Computed values

m-HfO₂; G₀W₀@r²SCAN; calculated minimum direct gap minus fundamental gap from G0W0, excluding exciton binding 0.08 eV